Calculated properties

According to r2SCAN meta-GGA, Mn2Co21B6 (space group Fm-3m) (at 3 GPa) has a cell volume per atom of 9.6 Å³ per atom.
According to r2SCAN meta-GGA, FeAl2Mg2S6 (space group C2/m, no. 12) has a mean distance between the iron site and the 6 closest atoms of 2.506 Å.